compound, space group, case, theory, remark, specific surface energy [J/m²], experimental value
HfPtSi, No. 62, "(001) surface plane, film thickness 18.7 Å", vdW-DF2, doubtful: it includes the strain energy of another functional's geometry, 1.8, -
B1 VC, -, "(001) surface plane, film thickness 6.2 Å", revPBE, doubtful: it includes the strain energy of another functional's geometry, 1.0, VC (Fm-3m): mean surface energy 1.35 J/m²
EuO, No. 225, "(001) surface plane, film thickness 9.9 Å", r²SCAN, doubtful: it includes the strain energy of another functional's geometry, 0.6, -
Sc4AlN5, Immm, "(010) surface, 8.9 Å film", r²SCAN, -, 1.3, -
hexagonal La2O3, P-3m1, "(0001) surface, 6.2 Å film", PBE+D3(BJ), doubtful: it includes the strain energy of another functional's geometry, 1.0, -
C54 TiSi2, -, "(010) surface plane, film thickness 10.2 Å", PBE, doubtful: it includes the strain energy of another functional's geometry, 1.9, -
ordered K0.8Na0.2Cl, No. 12, "(100) surface plane, film thickness 19.1 Å", PBE, -, 0.3, -
Cd2ZnS3, No. 5, "(100) surface plane, film thickness 18.0 Å", r²SCAN, -, 0.5, -